DFT results

Within rev-vdW-DF2, the reaction IrCp(CO)2* → IrCp(CO)* + CO* on Ir(100) (remark: this method missed its lab check; an adsorbate's ring lies on the surface, and has nearly left its metal; it probably has a faster way to split; no saddle, as the path falls straight to the products) is found to have an energy of the highest point on the proposed path relative to the adsorbed reactant of 0.11 eV.

The band of the antisymmetric N-C stretch of CH3 bonded to N (mixed with the antisymmetric Si-O stretch of O bonded to two Si; the lower in wavenumber of 2 such; one mode per cell) at the reacting site after the step O-H* + SiMe2(NMe2)2 → O-SiMe(NMe2)2* + CH4 on amorphous SiO2 with 4.1 OH/nm² (cell area 1.5 nm²) was studied in r2SCAN+rVV10 (remark: one small patch, and a learned potential made the glass; the product may have lower forms), where its average bond length for the stretching mode equals 1.471 angstrom, its k∥ (Cartesian, interatomic, along the bond) equals 18.5 eV/Å² and its contribution of the assigned motion to the band equals 40 %.

Within rev-vdW-DF2, Al(EtCp)Cl adsorbed on Al/Ru-terminated RuAl(110) (remark: an adsorbate's ring lies on the surface, and has nearly left its metal; some starts fell apart, so it may be short-lived) is found to have an Al-Cl bond length of the adsorbed species of 2.15 angstrom.

Within LC-ωPBE-D3(BJ)/SMD//B3LYP-D4, the aqueous cleavage of the Sc-O bond of ScCl2(H2O)-OSc(OH)2(H2O) (a cluster model of Sc2O3) by HF2⁻ (3 further explicit waters, etchant at 1 mol/L, a path on which the metal first binds the new group) (remark: this method missed its lab check; includes the metal's uptake of water; the metal may hold too few waters; forms with a further bridge, which can be much lower, were left out) is found to have a free-energy change from the separated reactants to the third intermediate at 25 °C (scissile bond intact, incoming non-water group coordinated to the metal) of -123.5 kJ/mol, a ΔG‡ of TS4 (Sc–O bond scission) measured from the separated reactants at 25 °C of -105.0 kJ/mol and a product-complex free energy at 25 °C, referenced to the free reactants of -130.0 kJ/mol.

Within HSE06 + one-dimensional multiphonon theory, Nb on Hf's site next to Si on Hf's site in monoclinic HfO2 (P21/c) (net spin 1 μB at charge 0 and 2 μB at charge -1, in a metastable form at charge 0) (remark: such values missed their lab check badly, and real capture can be far faster) is found to have a direct NMP electron capture cross section, 300 K, charge state 0 of 4.7e-16 cm², a direct NMP electron capture cross section, 150 K, charge state 0 of 5.2e-16 cm², a direct NMP electron capture cross section, 450 K, charge state 0 of 5.1e-16 cm², an electron capture coefficient Cn at 300 K by direct multiphonon capture, initial charge state 0 of 4.4e-09 cm³/s and an Ea of the electron capture cross section around 300 K, defect initially in charge state 0 of 0.00 eV.

Within HSE06 hybrid DFT, Cu_La in hexagonal La2O3 (charge +2, spin 1, about C1 symmetry, nucleus: Cu with 4 O at 1.84 to 1.88 Å and 2 La at 3.21 to 3.22 Å, part of the defect, 3.66 Å from the atom with the most spin) (remark: transition-metal guests' couplings missed their lab check; a lower, rearranged state exists) is found to have a ⁶³Cu isotropic hyperfine constant of -0.64 MHz and an axial hyperfine parameter b of copper-63 (A∥ = a_iso + 2b) of 0.77 MHz.

Co_C in cubic diamond (C) (charge state -2, 3 unpaired electrons) was studied in r2SCAN meta-GGA, where its d_Co–C (4 nearest C) equals 1.77 angstrom and its spring constant along the Co–C axis for each of the 4 nearest C atoms equals 23.8 eV/Å².

Within r2SCAN meta-GGA, Ti_Nb in NbN (P-6m2, #187) is found to have a Bader charge on Ti of 1.59 e, a Ti site moment, m(Ti) of 0 Bohr magnetons, a V_rel of -2.5 Å³, a d_min(Ti-N) of 2.22 angstrom and a d_min(Ti-Nb) of 2.85 angstrom.

initially bare Au(100), after adsorbing 5.9 S per nm² (1.34 nm² cell) was studied in rev-vdW-DF2//r2SCAN+rVV10 (remark: a rebuilt layer, which a real surface needn't reach; r2SCAN+rVV10 missed its lab check on level shifts), where its surface work function equals 5.65 eV and its ΔWF vs. unmodified surface equals 0.34 eV.

An O atom (bonded to 2 Ta at 1.88 to 1.97 Å with an angle of 138°; 2.5 Å from the defect's centre; 4.1 Å into the amorphous Ta2O5 from the electrode's outer plane) at interstitial O (1.8 Å into the amorphous Ta2O5 from the electrode's outer plane) in a stack of amorphous Ta2O5 between TiN(001) electrodes with 5.2 more O per nm² was studied in LAK ΔSCF on r2SCAN geometries (remark: atoms' shifts narrowly missed their lab check; one small model of the interface; includes a wider rearrangement of the stack), where its O 1s chemical shift relative to the same atom in the absence of the defect equals -0.57 eV.

the cleavage of the Al–N bond by HCl in water for the Al(NH2)2(NH3)-NHAl(NH2)2(NH3) cluster model of AlN (1 M pre-complexed etchant, +3 explicit H2O, direct reaction, no adduct formed) was studied in ωB97M-V/SMD//B3LYP-D4 (remark: this method missed its lab check; includes the metal's uptake of water; the metal may hold too few waters; forms with a further bridge, which can be much lower, were left out), where its electronic energy change on forming the reactant complex from the isolated reactants equals -417.0 kJ/mol, its electronic energy of the transition state relative to the separated reactants (Al-Cl forms and Al-N breaks) equals -303.8 kJ/mol and its electronic energy of the post-reactive complex measured from the reactants at infinite separation equals -363.1 kJ/mol.

Cr on Zn's site in zinc-blende ZnS (F-43m) (net spin 4 μB at charge 0 and 5 μB at charge -1) was studied in HISS (remark: such values missed their lab check), where its full width at half maximum of the emission band at 0 K for electron capture at charge 0 equals 0.21 eV and its emission FWHM at 0 K for hole capture in charge state -1 equals 0.21 eV.

The reaction O(surface) + 2 HF(g) → 2 F(surface) + H2O(g) on initially clean α-Al2O3(1-102) surface with 6.6 O atoms per nm² each replaced by 2 F (1.22 nm² surface cell) was studied in rev-vdW-DF2//r2SCAN+rVV10 (remark: not checked against measurements; a rebuilt layer, which a real surface needn't reach), where its avg. reaction energy, zero to current coverage equals -2.02 eV and its mean energy of reaction for raising the coverage from 4.1 per nm² to this value equals -1.93 eV.

Within HSE06 hybrid DFT, nitrogen vacancy near the Si3N4/Si(111) interface (a-Si3N4 side, 3.2 Å from interface 1, site with 3 Si nearest neighbors) (remark: one site in one model; this method missed its lab check) is found to have an effective U for charge state 0 of 0.61 eV.

Within HSE06 ΔSCF on r2SCAN+rVV10 geometries, a Zn atom (in C2H5Zn; bonded to C, and to Ge of the surface) of the adsorbed product of the step Ge-H* + ZnEt2 → Ge-ZnEt* + C2H6 on dimerized Ge(100) (2×1) with a monolayer of H, one on each dimer atom (surface coverage 0.78 nm⁻²) (remark: not checked against measurements; the product may have lower forms) is found to have a Zn 2p3/2 BE shift referenced to Zn bonded to 2 C in the free diethylzinc molecule of -1.31 eV.

Within LAK on r2SCAN geometries, a Ga atom (bonded to 4 O; 3.34 Å from the defect) at an O vacancy holding one H (charge -1; as H on metal; the missing O was bonded to 2 Ga and 1 Zn; nearest metals Ga at 1.8 Å, Ga at 1.9 Å, Ga at 3.1 Å, Ga at 3.1 Å and Zn at 3.3 Å) in amorphous Ga-Zn oxide (Ga:Zn = 2:1) (remark: such values missed their lab check; a learned potential made the glass; metals trap two of the electrons) is found to have a C_Q(⁷¹Ga) of -6.2 MHz.